Computed values

| Compound | Symmetry | System | Theory | Electron effective mass m* [m₀] |
|---|---|---|---|---|
| ScZnAlO4 | R3m | -2% biaxial strain in the (0001) plane | PBEsol | 0.41 |